{"formula": "bare Mo(110) surface", "case": "one impact of a neutral 5 eV Cl atom, normally incident on a substrate at 0 K, aimed 0.1 Å off the outermost molybdenum atom, along a line 0.10 Å from top-layer molybdenum and 1.47 Å from molybdenum 2.1 Å beneath the top", "xc": "r2SCAN molecular dynamics", "remark": "one trajectory, not a mean", "Cl projectile depth at deepest penetration (from the topmost host atom, positive downward) [angstrom]": -1.66, "projectile–Mo d_min over the whole run [angstrom]": 1.68, "maximum recoil energy Er,max of Mo slab atoms [eV]": 4.75}